First-principles data

According to binary-encounter-Bethe (BEB) theory on G0W0 levels//ωB97X-D3(BJ), gaseous i-C3F7CN (name: heptafluoroisobutyronitrile) (remark: not checked against measurements) has a total electron-impact ionization cross section at 200 eV of 13.6 Å², a total electron-impact ionization cross section at 500 eV of 9.00 Å² and a total electron-impact ionization cross section at 1000 eV of 5.75 Å².
At the binary-encounter-Bethe (BEB) theory on G0W0 levels//ωB97X-D3(BJ) level, gaseous AlHCl2 (name: dichlorohydridoaluminium) (remark: not checked against measurements) shows a total electron-impact ionization cross section at 200 eV of 7.03 Å², a total electron-impact ionization cross section at 500 eV of 3.96 Å² and a total electron-impact ionization cross section at 1000 eV of 2.35 Å².